Relaxed structures from a DFT study of interstitial O near the interface of amorphous SiO2 on amorphous InGaZnO4 (model 2)

They can include metastable forms and reference structures, such as a clean host or a free molecule. Learned potentials proposed many of the starting structures, and made any amorphous part.

A periodic cell (Ga20In20O151Si35Zn20, charge +2), relaxed in HSE06:
246
Lattice="11 0 0 0 11 0 0 0 26.7144" pbc="T T T"
O 6.949 1.296 0.001
O 1.38 6.989 0.03
In 0.068 9.038 0.025
Zn 8.944 1.016 0.107
O 3.605 9.132 0.199
O 7.201 3.828 0.433
Zn 10.54 3.38 0.487
O 6.731 6.865 0.678
O 6.863 9.412 0.939
O 9.764 10.479 0.931
Zn 5.914 0.068 0.994
Ga 2.568 10.566 1.137
Zn 2.788 7.637 1.31
O 9.942 7.738 1.262
Zn 2.155 2.7 1.554
Zn 0.091 6.21 1.605
O 9.405 2.301 1.674
O 4.031 6.252 1.738
O 1.486 9.191 1.821
O 4.273 0.102 1.935
O 0.781 4.153 1.878
O 9.017 5.287 1.966
O 1.605 0.925 2.091
In 8.651 9.08 2.158
Zn 10.537 0.742 2.321
In 7.867 3.463 2.493
In 5.815 6.675 2.547
O 3.369 3.329 2.872
O 1.476 6.749 2.923
O 6.584 1.863 2.99
Zn 4.615 1.95 3.192
In 2.945 5.305 3.275
O 7.534 7.665 3.386
O 8.965 10.729 3.439
O 6.805 5.11 3.628
Ga 1.502 8.49 3.636
Ga 4.515 10.123 3.625
Ga 8.646 6.031 3.679
O 3.447 8.661 3.679
In 0.079 3.635 3.762
O 6.316 10.182 3.884
Ga 7.452 0.632 4.062
Zn 1.778 0.761 4.151
O 0.047 1.642 4.167
O 9.148 4.045 4.311
O 4.487 6.329 4.444
O 3.695 0.533 4.457
O 9.994 6.812 4.575
O 0.81 9.97 4.602
O 1.529 4.626 5.019
Zn 9.992 0.089 5.088
Zn 7.005 8.696 5.105
O 5.156 2.726 5.185
Ga 5.843 5.327 5.295
O 1.729 7.789 5.55
Ga 3.649 7.767 5.477
O 8.282 1.355 5.572
O 4.435 3.879 5.558
O 4.855 9.182 5.958
O 6.666 6.883 6.14
O 8.356 9.608 6.147
Ga 2.547 3.604 6.188
In 0.166 6.386 6.176
O 2.252 1.79 6.271
O 5.349 1.904 6.293
In 8.964 3.299 6.303
O 6.984 4.338 6.437
In 3.949 0.237 6.54
Ga 0.964 9.49 6.459
O 10.81 0.032 6.885
O 3.95 6.751 7.04
O 9.48 5.297 7.138
Zn 8.258 0.423 7.348
O 10.852 3.066 7.256
O 2.482 9.97 7.349
Ga 0.772 1.489 7.435
Ga 7.71 5.882 7.367
Zn 5.506 7.902 7.45
O 10.83 8.338 7.486
Zn 6.306 2.963 7.663
Ga 9.017 8.827 7.651
O 2.859 4.152 7.878
O 8.105 2.293 8.117
O 1.028 6.072 8.15
Ga 2.944 6.014 8.374
O 8.162 7.409 8.413
O 4.389 0.621 8.574
Zn 10.87 4.522 8.618
O 8.404 10.141 8.82
Zn 3.302 2.565 8.924
O 1.61 1.52 9.051
O 7.139 5.24 9.085
O 5.39 8.773 9.078
In 3.506 9.706 9.18
O 5.366 3.079 9.265
Ga 0.626 7.834 9.27
O 2.527 7.74 9.522
O 4.137 5.79 9.829
Ga 8.616 2.675 9.879
Ga 8.672 6.166 9.871
Ga 5.631 4.725 10.046
O 9.996 1.494 10.098
O 9.465 4.378 10.136
O 0.48 9.577 10.085
Zn 9.796 10.551 10.139
O 10.278 7.078 10.233
In 6.931 8.913 10.418
In 5.111 1.287 10.537
Ga 0.703 1.999 10.561
O 3.517 2.565 10.904
O 1.002 3.812 10.891
O 3.471 10.583 11.061
O 7.392 2.15 11.153
Ga 3.679 7.074 11.175
O 7.837 7.095 11.229
O 6.056 10.642 11.341
O 8.651 9.709 11.564
Ga 2.682 3.918 11.731
O 5.877 4.765 11.85
In 1.547 10.121 11.776
O 5.292 7.882 11.884
Zn 10.564 4.669 11.963
O 0.881 1.098 12.133
O 2.983 5.681 12.273
In 9.617 7.947 12.298
O 2.687 8.268 12.264
In 7.571 0.4 12.494
Zn 6.932 3.385 12.712
O 10.759 6.325 12.832
In 4.345 9.627 12.808
In 6.678 6.415 12.864
Zn 1.438 7.065 13.216
O 0.298 9.051 13.317
O 6.136 1.833 13.486
O 2.561 3.44 13.492
O 10.325 3.459 13.629
O 8.08 4.738 13.561
O 2.43 10.464 13.803
O 8.965 0.682 13.859
In 0.929 2.111 13.932
O 8.141 7.591 13.872
O 5.576 10.481 14.185
In 3.449 5.09 14.318
O 5.251 6.245 14.451
Si 1.121 9.851 14.505
Si 9.168 4.092 14.607
Si 5.585 0.99 14.773
O 0.156 0.072 14.993
O 2.159 6.535 15.075
Si 9.516 10.968 15.163
O 4.142 1.542 15.255
O 8.292 3.01 15.434
Si 8.155 8.107 15.408
O 8.982 9.476 15.369
O 4.013 8.254 15.646
O 1.628 2.44 15.768
O 9.854 5.008 15.768
Si 5.282 7.254 15.757
O 6.589 8.157 15.841
O 1.423 8.928 15.78
O 6.596 1.13 16.037
Si 2.508 7.78 16.074
Si 3.152 2.41 16.172
O 3.844 3.994 16.181
O 9.184 0.778 16.504
Si 7.975 1.84 16.497
O 8.851 7.215 16.53
O 5.065 6.228 16.985
Si 9.398 5.82 17.101
Si 4.641 4.743 17.447
O 2.524 7.483 17.638
O 3.18 1.952 17.703
O 5.92 3.883 17.807
O 8.239 5.042 17.907
O 7.957 2.399 18.002
O 10.554 6.157 18.173
O 0.763 0.79 18.433
Si 7.386 3.814 18.493
O 3.657 4.82 18.692
Si 2.034 1.77 18.82
Si 2.559 7.915 19.197
O 1.42 3.186 19.29
O 9.874 9.783 19.259
O 2.966 9.457 19.414
Si 10.862 0.055 19.575
Si 10.851 6.549 19.723
O 1.117 7.536 19.785
O 2.902 1.069 19.999
O 3.634 7.057 20.018
O 7.325 3.842 20.093
Si 3.799 5.472 20.175
O 9.924 1.138 20.355
O 9.684 7.43 20.436
O 0.132 5.155 20.517
Si 2.558 10.582 20.514
Si 9.294 8.994 20.595
O 0.963 10.51 20.645
Si 1.27 4.009 20.671
O 5.261 5.293 20.761
O 7.706 9.048 20.97
O 2.659 4.757 21.058
Si 6.49 4.448 21.331
Si 9.384 0.592 21.786
O 0.983 2.899 21.812
O 9.818 9.985 21.831
O 7.765 0.533 21.908
O 3.22 10.381 21.946
O 5.849 3.248 22.197
O 7.418 5.437 22.171
Si 7.269 9.999 22.236
O 5.687 9.818 22.38
O 10.023 1.522 22.941
Si 4.406 10.56 22.993
Si 0.445 2.262 23.173
O 4.845 1.076 23.305
O 8.826 7.402 23.336
O 9.678 5.022 23.393
Si 8.29 5.874 23.441
Si 5.289 2.593 23.529
O 7.902 9.738 23.725
O 1.371 1.19 23.994
O 3.941 3.316 24.135
O 0.452 3.448 24.268
O 1.01 5.973 24.366
Si 8.916 8.646 24.36
O 3.877 9.915 24.377
Si 10.811 4.893 24.498
O 6.445 2.77 24.665
O 7.519 5.607 24.806
O 10.368 9.104 24.826
O 3.23 7.366 24.94
Si 4.029 8.701 25.407
Si 2.135 6.304 25.474
O 5.61 8.371 25.465
Si 1.193 1.213 25.606
Si 3.482 3.441 25.664
O 8.206 8.156 25.776
O 2.861 4.901 25.943
O 10.219 4.92 26.043
O 10.752 1.716 26.146
O 2.329 2.35 26.21
Si 6.35 2.766 26.273
O 1.572 10.784 26.26
Si 6.787 8.235 26.52
O 4.75 3.001 26.617
In 8.287 5.643 26.671

A periodic cell (Ga20In20O151Si35Zn20, charge +1, net moment 1 μB), relaxed in HSE06:
246
Lattice="11 0 0 0 11 0 0 0 26.7144" pbc="T T T"
In 8.348 5.658 0.019
O 6.945 1.404 0.141
In 10.982 9.041 0.06
O 3.54 9.055 0.117
Zn 9.002 1.153 0.178
O 7.202 3.893 0.54
Zn 10.731 3.51 0.592
O 6.725 6.84 0.686
Zn 5.869 0.06 0.887
O 6.822 9.414 0.887
O 9.738 10.574 1.002
Ga 2.541 10.534 1.05
Zn 2.672 7.574 1.2
O 9.778 7.881 1.362
O 4.212 0.071 1.737
O 9.514 2.398 1.727
Zn 2.372 2.583 1.695
O 3.947 6.226 1.668
O 1.452 9.197 1.775
O 1.003 4.091 2.014
O 9.056 5.317 2.046
O 1.652 0.873 2.122
Zn 10.719 6.548 2.32
In 8.507 9.259 2.26
Zn 10.613 0.78 2.353
In 5.737 6.551 2.496
In 7.909 3.399 2.575
O 1.504 6.857 2.923
O 3.501 3.347 3
In 2.836 5.27 3.173
O 6.633 2.027 3.441
O 7.443 7.605 3.389
Ga 4.501 10.312 3.41
O 6.757 5.053 3.629
Ga 1.633 8.622 3.591
O 8.9 10.775 3.619
O 3.523 8.779 3.686
O 6.297 10.22 3.693
In 0.076 3.679 3.806
Ga 8.497 5.962 3.783
Zn 4.829 2.428 4.01
Zn 1.937 0.867 4.223
O 0.181 1.693 4.164
O 9.138 4.011 4.373
O 4.445 6.274 4.395
O 10.099 6.616 4.396
Ga 7.344 0.645 4.46
O 3.869 0.659 4.49
O 0.966 10.044 4.598
Zn 6.515 8.541 4.831
Zn 10.19 0.23 5.079
O 1.554 4.663 5.089
Ga 5.741 5.165 5.316
Ga 3.666 7.696 5.441
O 1.763 7.795 5.528
O 4.591 3.665 5.611
O 8.632 1.275 5.727
O 4.954 9.003 5.944
O 8.902 9.023 5.987
Ga 2.781 3.625 6.124
In 0.278 6.327 6.123
O 6.624 6.748 6.124
O 7.727 9.593 6.072
O 6.171 0.979 6.276
O 2.348 1.821 6.267
In 9.015 3.252 6.391
O 7.067 4.258 6.387
Ga 1.145 9.512 6.448
In 4.295 0.11 6.514
O 0.019 10.983 6.879
O 3.942 6.694 7.031
O 9.568 5.332 7.092
Zn 6.101 2.766 7.243
Ga 7.755 5.832 7.303
O 2.722 9.92 7.28
Zn 7.852 0.545 7.433
Ga 0.886 1.504 7.413
O 10.863 3.024 7.382
Zn 5.538 7.77 7.483
O 0.037 8.337 7.537
O 2.835 4.104 7.883
Ga 9.291 8.809 7.874
O 8.032 2.381 8.164
O 1.087 6.074 8.215
Ga 2.979 5.923 8.364
O 8.244 7.415 8.357
O 4.413 0.657 8.601
Zn 10.953 4.518 8.635
O 8.494 10.209 8.697
Zn 3.319 2.507 8.888
O 5.408 3.104 9.009
O 7.17 5.308 9.042
O 5.445 8.799 9.03
O 1.631 1.463 9.091
In 3.562 9.75 9.191
Ga 0.726 7.816 9.304
O 2.594 7.789 9.598
O 4.167 5.788 9.813
Ga 8.692 6.191 9.828
Ga 8.595 2.739 9.856
Ga 5.656 4.686 9.916
O 0.443 9.578 10.114
Zn 9.786 10.62 10.133
O 9.948 1.546 10.204
O 9.484 4.418 10.15
O 10.288 7.133 10.212
In 5.3 1.402 10.412
Ga 0.688 2.003 10.548
In 6.869 8.883 10.477
O 3.695 2.652 10.855
O 1.045 3.806 10.882
O 7.343 2.162 11.119
O 3.452 10.566 11.079
Ga 3.679 7.089 11.16
O 7.862 7.101 11.211
O 6.043 10.677 11.316
O 8.624 9.723 11.52
Ga 2.743 3.91 11.69
O 5.936 4.763 11.74
In 1.548 10.121 11.768
Zn 10.587 4.674 11.94
O 5.309 7.902 11.864
O 0.908 1.111 12.125
In 9.639 7.965 12.248
O 3.006 5.677 12.254
O 2.712 8.26 12.329
In 7.553 0.398 12.495
Zn 6.912 3.401 12.689
O 10.775 6.335 12.809
In 6.694 6.395 12.819
In 4.333 9.668 12.801
Zn 1.447 7.065 13.223
O 0.288 9.07 13.31
O 6.173 1.858 13.514
O 2.599 3.426 13.457
O 10.332 3.466 13.62
O 8.069 4.728 13.573
O 8.156 7.59 13.837
O 2.422 10.491 13.815
O 8.956 0.663 13.858
In 0.952 2.121 13.907
O 5.603 10.498 14.168
In 3.451 5.086 14.294
O 5.262 6.234 14.411
Si 1.117 9.86 14.5
Si 9.172 4.085 14.603
Si 5.602 1.002 14.775
O 0.151 0.072 15.008
O 2.164 6.511 15.094
O 4.146 1.533 15.243
Si 9.512 10.96 15.165
O 8.314 3.001 15.448
Si 8.159 8.095 15.374
O 8.99 9.462 15.369
O 4.018 8.244 15.615
O 1.641 2.471 15.744
Si 5.289 7.245 15.715
O 9.861 5.002 15.765
O 6.59 8.158 15.795
O 1.425 8.914 15.761
O 6.589 1.141 16.059
Si 2.517 7.776 16.066
Si 3.163 2.416 16.153
O 3.877 3.986 16.164
O 9.169 0.76 16.511
Si 7.978 1.839 16.512
O 8.825 7.194 16.51
O 5.084 6.224 16.95
Si 9.402 5.817 17.093
Si 4.657 4.747 17.433
O 2.553 7.517 17.638
O 3.178 1.949 17.681
O 5.935 3.9 17.835
O 8.267 5.033 17.928
O 7.959 2.399 18.019
O 10.565 6.184 18.151
O 0.761 0.785 18.413
Si 7.401 3.817 18.522
O 3.654 4.833 18.662
Si 2.029 1.77 18.796
Si 2.58 7.92 19.204
O 9.88 9.779 19.246
O 1.412 3.188 19.257
O 2.993 9.456 19.452
Si 10.865 0.053 19.562
Si 10.859 6.553 19.709
O 1.135 7.529 19.779
O 2.9 1.078 19.975
O 3.653 7.047 20.014
O 7.345 3.851 20.124
Si 3.798 5.458 20.158
O 9.929 1.133 20.344
O 9.694 7.432 20.424
O 0.124 5.149 20.489
Si 2.564 10.601 20.523
Si 1.259 3.999 20.648
Si 9.298 8.994 20.586
O 0.968 10.51 20.629
O 5.25 5.242 20.749
O 7.708 9.054 20.943
O 2.647 4.75 21.029
Si 6.492 4.448 21.363
Si 9.399 0.589 21.783
O 0.981 2.878 21.776
O 9.824 9.979 21.822
O 7.782 0.534 21.898
O 3.203 10.461 21.97
O 7.366 5.482 22.205
Si 7.258 10.006 22.206
O 5.888 3.252 22.257
O 5.668 9.878 22.297
O 10.042 1.519 22.931
Si 4.417 10.603 22.996
Si 0.46 2.271 23.164
O 4.869 1.104 23.358
O 9.622 4.969 23.384
O 8.845 7.385 23.357
Si 8.269 5.869 23.479
Si 5.305 2.624 23.599
O 7.849 9.703 23.696
O 1.384 1.225 24.006
O 3.953 3.363 24.163
O 0.476 3.479 24.222
O 0.931 6.01 24.269
Si 8.884 8.647 24.366
O 3.929 9.91 24.36
Si 10.777 4.892 24.479
O 6.442 2.792 24.754
O 3.215 7.354 24.782
O 10.304 9.177 24.847
O 7.533 5.605 24.862
Si 4.016 8.65 25.347
Si 2.053 6.384 25.369
O 5.593 8.293 25.446
Si 1.202 1.281 25.625
Si 3.453 3.531 25.683
O 8.186 8.135 25.771
O 2.759 4.971 25.885
O 10.222 4.904 26.026
O 10.784 1.83 26.176
O 2.363 2.384 26.231
O 1.53 10.824 26.232
Si 6.33 2.859 26.367
Si 6.765 8.198 26.516
O 1.306 7.155 26.576
O 4.733 3.167 26.656

A periodic cell (Ga20In20O151Si35Zn20, charge +1, net moment 1 μB), relaxed in HSE06:
246
Lattice="11 0 0 0 11 0 0 0 26.7144" pbc="T T T"
In 8.346 5.697 -0.001
In 0.038 9.014 0.01
Zn 8.983 1.101 0.136
O 6.931 1.387 0.089
O 3.549 9.067 0.119
O 7.219 3.894 0.479
Zn 10.659 3.477 0.567
O 6.748 6.883 0.716
Zn 5.837 0.08 0.867
O 6.817 9.438 0.896
O 9.756 10.513 0.903
Ga 2.562 10.526 1.09
Zn 2.706 7.577 1.218
O 9.843 7.795 1.278
Zn 2.294 2.628 1.63
O 9.45 2.351 1.691
O 4.017 6.274 1.699
O 4.241 0.017 1.82
O 1.462 9.195 1.803
O 0.91 4.099 1.98
O 9.031 5.328 2.017
O 1.63 0.889 2.103
Zn 10.793 6.437 2.227
In 8.571 9.165 2.159
Zn 10.581 0.757 2.313
In 7.899 3.475 2.518
In 5.771 6.702 2.575
O 3.466 3.355 2.905
O 1.54 6.83 2.902
In 2.913 5.293 3.208
O 6.608 2.05 3.327
O 7.503 7.688 3.425
O 8.998 10.791 3.413
Ga 4.562 10.286 3.518
O 6.777 5.117 3.641
Ga 1.619 8.585 3.618
O 3.513 8.796 3.714
In 0.11 3.627 3.818
Ga 8.52 6.023 3.754
Zn 4.788 2.444 3.929
O 6.356 10.25 3.865
Ga 7.514 0.671 4.138
Zn 1.879 0.817 4.142
O 0.126 1.64 4.198
O 9.154 4.029 4.316
O 4.456 6.328 4.407
O 10.133 6.637 4.351
O 3.83 0.672 4.498
O 0.896 10.02 4.619
Zn 10.067 0.076 5.079
O 1.565 4.641 5.067
Zn 6.912 8.737 5.15
Ga 5.726 5.196 5.306
O 4.541 3.714 5.471
O 1.757 7.791 5.508
Ga 3.689 7.758 5.454
O 8.477 1.325 5.602
O 4.921 9.106 5.977
O 8.485 9.472 6.023
Ga 2.796 3.636 6.12
In 0.263 6.334 6.09
O 6.617 6.785 6.137
O 2.345 1.81 6.308
In 9.001 3.29 6.292
O 7.03 4.275 6.404
O 5.843 1.285 6.513
Ga 0.988 9.478 6.458
In 3.932 0.153 6.55
O 10.877 0.034 6.912
O 3.938 6.724 7.033
O 6.402 0.221 7.051
O 9.518 5.347 7.055
O 10.859 3.076 7.261
Ga 7.711 5.843 7.329
Zn 8.414 0.47 7.431
Ga 0.824 1.533 7.4
O 2.528 9.857 7.35
Zn 5.507 7.834 7.474
O 10.875 8.303 7.461
Zn 6.331 2.953 7.601
Ga 9.055 8.771 7.578
O 2.9 4.133 7.868
O 8.17 2.35 8.137
O 1.059 6.072 8.154
Ga 2.97 5.967 8.373
O 8.164 7.387 8.378
O 4.236 0.615 8.617
Zn 10.876 4.547 8.563
O 8.51 10.069 8.803
Zn 3.278 2.541 8.908
O 1.573 1.534 9.065
O 7.162 5.215 9.072
O 5.408 8.75 9.091
O 5.396 3.028 9.209
Ga 0.66 7.808 9.245
In 3.508 9.663 9.215
O 2.561 7.707 9.559
O 4.157 5.752 9.836
Ga 8.68 6.185 9.844
Ga 8.644 2.719 9.882
Ga 5.647 4.671 10.02
O 9.509 4.415 10.121
O 0.575 9.571 10.063
Zn 9.89 10.527 10.106
O 9.974 1.484 10.169
O 10.284 7.114 10.222
In 7.028 8.964 10.324
In 5.086 1.248 10.512
Ga 0.687 1.999 10.576
O 3.562 2.591 10.89
O 1.015 3.795 10.941
O 3.523 10.558 11.109
O 7.432 2.213 11.167
Ga 3.687 7.054 11.174
O 7.844 7.127 11.199
O 6.141 10.661 11.279
O 8.72 9.731 11.545
Ga 2.702 3.905 11.74
O 5.893 4.764 11.83
In 1.579 10.112 11.794
O 5.277 7.86 11.909
Zn 10.572 4.68 11.954
O 0.914 1.089 12.143
O 2.983 5.671 12.282
In 9.629 7.954 12.28
O 2.687 8.251 12.285
In 7.65 0.45 12.419
Zn 6.929 3.395 12.723
O 10.757 6.328 12.837
In 6.678 6.432 12.826
In 4.359 9.582 12.841
Zn 1.441 7.053 13.22
O 0.3 9.052 13.326
O 6.166 1.812 13.475
O 2.597 3.423 13.505
O 10.332 3.457 13.632
O 8.085 4.747 13.571
O 2.437 10.451 13.83
O 8.969 0.682 13.871
In 0.943 2.114 13.93
O 8.143 7.6 13.855
O 5.572 10.462 14.199
In 3.468 5.089 14.313
O 5.272 6.23 14.449
Si 1.121 9.843 14.517
Si 9.173 4.091 14.606
Si 5.605 0.977 14.757
O 0.159 0.063 15.013
O 2.166 6.516 15.092
O 4.162 1.542 15.24
Si 9.518 10.965 15.17
O 8.297 3.014 15.442
Si 8.158 8.104 15.393
O 8.986 9.472 15.381
O 4.019 8.239 15.634
Si 5.294 7.243 15.748
O 1.643 2.437 15.768
O 9.869 4.997 15.773
O 6.595 8.154 15.836
O 1.423 8.91 15.788
O 6.601 1.129 16.036
Si 2.516 7.769 16.078
Si 3.172 2.406 16.157
O 3.87 3.987 16.177
O 9.184 0.778 16.511
Si 7.976 1.84 16.499
O 8.847 7.201 16.514
O 5.08 6.225 16.984
Si 9.404 5.816 17.096
Si 4.648 4.743 17.448
O 2.551 7.496 17.648
O 3.197 1.946 17.689
O 5.923 3.893 17.849
O 8.254 5.038 17.916
O 7.952 2.399 18.008
O 10.562 6.168 18.163
O 0.773 0.782 18.411
Si 7.397 3.816 18.513
O 3.639 4.83 18.673
Si 2.041 1.767 18.797
Si 2.575 7.914 19.21
O 9.885 9.777 19.24
O 1.421 3.182 19.264
O 2.99 9.451 19.445
Si 10.871 0.051 19.555
Si 10.859 6.546 19.716
O 1.129 7.531 19.785
O 2.906 1.072 19.979
O 3.643 7.045 20.031
O 7.358 3.851 20.116
Si 3.796 5.456 20.166
O 9.935 1.134 20.334
O 9.691 7.429 20.425
O 0.133 5.146 20.5
Si 2.564 10.593 20.52
Si 9.299 8.993 20.578
O 0.968 10.507 20.627
Si 1.267 3.993 20.654
O 5.259 5.252 20.732
O 7.708 9.056 20.935
O 2.656 4.741 21.045
Si 6.494 4.446 21.346
Si 9.399 0.591 21.77
O 0.985 2.872 21.781
O 9.822 9.981 21.813
O 7.78 0.541 21.877
O 3.203 10.441 21.966
O 5.87 3.246 22.221
O 7.365 5.47 22.202
Si 7.261 10.013 22.196
O 5.673 9.873 22.297
O 10.038 1.514 22.926
Si 4.418 10.598 22.987
Si 0.455 2.264 23.165
O 4.864 1.101 23.341
O 8.817 7.402 23.337
O 9.625 4.995 23.384
Si 8.263 5.881 23.469
Si 5.299 2.623 23.569
O 7.862 9.731 23.689
O 1.382 1.216 24.004
O 3.948 3.36 24.141
O 0.459 3.472 24.223
O 0.947 5.999 24.279
Si 8.887 8.66 24.349
O 3.932 9.918 24.36
Si 10.778 4.894 24.478
O 6.448 2.801 24.71
O 3.225 7.36 24.777
O 10.329 9.145 24.807
O 7.523 5.633 24.853
Si 4.018 8.659 25.347
Si 2.078 6.376 25.368
O 5.593 8.301 25.445
Si 1.21 1.265 25.624
Si 3.465 3.524 25.666
O 8.183 8.175 25.765
O 2.79 4.971 25.887
O 10.214 4.908 26.02
O 10.786 1.801 26.17
O 2.361 2.389 26.218
O 1.568 10.82 26.244
Si 6.341 2.854 26.323
Si 6.763 8.222 26.516
O 4.745 3.144 26.626
O 1.345 7.148 26.583

A periodic cell (Ga20In20O151Si35Zn20), relaxed in HSE06:
246
Lattice="11 0 0 0 11 0 0 0 26.7144" pbc="T T T"
In 8.336 5.641 0.048
O 3.516 9.04 0.119
In 10.967 9.019 0.067
Zn 8.996 1.132 0.196
O 6.931 1.381 0.166
Zn 10.717 3.486 0.621
O 7.194 3.874 0.557
O 6.716 6.836 0.696
O 6.812 9.408 0.883
Zn 5.883 0.066 1.015
O 9.723 10.537 0.97
Ga 2.511 10.52 1.07
Zn 2.669 7.562 1.224
O 9.759 7.845 1.35
O 9.498 2.377 1.739
Zn 2.353 2.549 1.736
O 3.956 6.219 1.677
O 4.173 0.054 1.762
O 1.427 9.175 1.786
O 0.993 4.059 2.036
O 9.053 5.295 2.05
O 1.588 0.852 2.125
Zn 10.716 6.522 2.319
In 8.493 9.236 2.26
Zn 10.522 0.74 2.433
In 5.736 6.58 2.528
In 7.896 3.37 2.614
O 1.5 6.83 2.923
O 3.516 3.328 2.996
In 2.845 5.25 3.181
O 7.451 7.604 3.406
Ga 4.482 10.277 3.438
O 6.628 1.979 3.452
O 8.918 10.819 3.532
O 6.757 5.05 3.634
Ga 1.606 8.592 3.61
O 6.287 10.202 3.618
O 3.495 8.747 3.663
In 0.086 3.634 3.842
Ga 8.501 5.955 3.785
Zn 4.833 2.398 4.035
Zn 1.895 0.815 4.201
O 0.164 1.658 4.242
O 9.145 4.024 4.377
O 4.443 6.269 4.396
O 10.103 6.623 4.387
O 3.82 0.64 4.481
Ga 7.354 0.569 4.489
O 0.944 10.018 4.617
Zn 6.617 8.585 4.92
O 1.563 4.65 5.094
Zn 10.115 0.119 5.164
Ga 5.744 5.173 5.318
Ga 3.669 7.703 5.427
O 1.764 7.786 5.53
O 4.591 3.682 5.606
O 8.625 1.324 5.703
O 4.924 9.031 5.911
O 9.011 9.301 5.896
O 7.669 9.85 5.969
Ga 2.796 3.642 6.145
In 0.265 6.345 6.118
O 6.625 6.765 6.12
O 6.094 1.047 6.263
O 2.412 1.83 6.338
In 9.013 3.247 6.395
O 7.067 4.277 6.399
In 4.239 0.159 6.522
Ga 1.134 9.515 6.472
O 0.058 0.005 6.942
O 3.947 6.704 7.026
O 9.564 5.336 7.091
Zn 6.099 2.782 7.246
Ga 7.753 5.85 7.299
O 2.718 9.913 7.299
Zn 7.782 0.501 7.363
Ga 0.909 1.528 7.431
O 10.874 3.04 7.384
Zn 5.526 7.814 7.447
O 0.001 8.344 7.522
Ga 9.21 8.852 7.672
O 2.844 4.134 7.901
O 8.024 2.349 8.157
O 1.081 6.093 8.201
O 8.26 7.439 8.327
Ga 2.977 5.96 8.367
O 4.411 0.664 8.624
Zn 10.942 4.544 8.613
O 8.422 10.16 8.718
Zn 3.328 2.532 8.9
O 5.417 3.122 9.019
O 7.181 5.332 9.047
O 5.446 8.793 9.025
O 1.642 1.496 9.12
In 3.573 9.749 9.195
Ga 0.701 7.832 9.275
O 2.587 7.786 9.583
Ga 8.601 2.742 9.831
O 4.166 5.795 9.82
Ga 8.706 6.221 9.811
Ga 5.664 4.71 9.913
Zn 9.825 10.616 10.038
O 9.487 4.426 10.139
O 0.471 9.584 10.104
O 9.949 1.545 10.198
O 10.321 7.103 10.239
In 7.007 8.979 10.314
In 5.311 1.411 10.411
Ga 0.68 2.018 10.561
O 3.715 2.666 10.874
O 1.045 3.813 10.919
O 7.361 2.19 11.119
O 3.47 10.575 11.084
Ga 3.68 7.099 11.152
O 7.87 7.166 11.175
O 6.094 10.68 11.278
O 8.695 9.764 11.502
Ga 2.749 3.917 11.7
O 5.949 4.79 11.739
In 1.56 10.131 11.768
Zn 10.58 4.706 11.926
O 5.292 7.902 11.863
O 0.907 1.116 12.134
In 9.65 7.985 12.235
O 3.002 5.689 12.258
O 2.699 8.27 12.317
In 7.609 0.424 12.444
Zn 6.918 3.425 12.689
O 10.759 6.344 12.844
In 6.683 6.456 12.772
In 4.37 9.658 12.767
Zn 1.444 7.071 13.208
O 0.292 9.079 13.318
O 6.193 1.857 13.496
O 2.617 3.437 13.473
O 10.333 3.47 13.62
O 8.073 4.748 13.579
O 8.152 7.615 13.825
O 2.43 10.497 13.817
O 8.947 0.661 13.877
In 0.959 2.137 13.904
O 5.592 10.497 14.165
In 3.469 5.108 14.284
O 5.278 6.246 14.413
Si 1.126 9.868 14.501
Si 9.173 4.091 14.597
Si 5.613 1.002 14.752
O 0.156 0.075 15.018
O 2.173 6.52 15.093
O 4.163 1.552 15.23
Si 9.52 10.957 15.173
O 8.314 3.008 15.447
Si 8.164 8.098 15.368
O 9.007 9.457 15.393
O 4.028 8.249 15.632
O 1.647 2.469 15.747
Si 5.3 7.252 15.717
O 9.871 4.989 15.774
O 6.599 8.167 15.805
O 1.436 8.925 15.767
O 6.593 1.14 16.047
Si 3.174 2.423 16.139
Si 2.523 7.782 16.065
O 3.882 3.997 16.163
O 9.173 0.763 16.517
Si 7.979 1.84 16.501
O 8.82 7.178 16.499
O 5.096 6.229 16.955
Si 9.404 5.81 17.092
Si 4.662 4.752 17.43
O 2.553 7.511 17.639
O 3.19 1.952 17.67
O 5.937 3.905 17.84
O 8.277 5.028 17.945
O 7.953 2.395 18.014
O 10.567 6.186 18.149
O 0.772 0.778 18.405
Si 7.402 3.811 18.526
O 3.657 4.833 18.66
Si 2.041 1.764 18.783
Si 2.587 7.91 19.204
O 9.894 9.77 19.24
O 1.42 3.177 19.256
O 2.999 9.446 19.452
Si 10.874 0.048 19.554
Si 10.865 6.543 19.708
O 1.145 7.514 19.786
O 2.914 1.069 19.959
O 3.663 7.039 20.016
O 7.339 3.833 20.13
Si 3.801 5.448 20.159
O 9.934 1.127 20.332
O 9.702 7.427 20.423
O 0.124 5.135 20.482
Si 2.574 10.597 20.518
Si 1.261 3.986 20.648
Si 9.307 8.989 20.581
O 0.978 10.511 20.623
O 5.247 5.222 20.757
O 7.716 9.049 20.934
O 2.645 4.744 21.026
Si 6.487 4.423 21.375
Si 9.402 0.585 21.773
O 0.986 2.864 21.774
O 9.834 9.977 21.811
O 7.785 0.526 21.881
O 3.215 10.461 21.962
O 7.36 5.454 22.22
Si 7.264 9.998 22.202
O 5.882 3.229 22.27
O 5.674 9.864 22.294
O 10.04 1.516 22.919
Si 4.422 10.584 23.002
Si 0.46 2.261 23.167
O 8.816 7.373 23.35
O 4.879 1.081 23.371
O 9.619 4.963 23.395
Si 8.261 5.852 23.495
Si 5.306 2.604 23.621
O 7.865 9.704 23.685
O 1.374 1.21 24.011
O 3.95 3.338 24.176
O 0.476 3.473 24.216
O 0.924 5.995 24.285
O 3.917 9.879 24.349
Si 8.878 8.63 24.368
Si 10.77 4.878 24.496
O 6.442 2.772 24.773
O 3.205 7.334 24.787
O 10.31 9.13 24.838
O 7.533 5.589 24.88
Si 2.048 6.365 25.386
O 5.578 8.273 25.449
Si 4.003 8.632 25.358
Si 1.188 1.266 25.636
Si 3.445 3.507 25.699
O 8.167 8.133 25.763
O 2.756 4.95 25.891
O 10.212 4.878 26.038
O 10.768 1.824 26.166
O 2.352 2.365 26.236
O 1.52 10.809 26.234
Si 6.324 2.834 26.392
Si 6.752 8.191 26.521
O 1.304 7.131 26.592
O 4.726 3.144 26.666
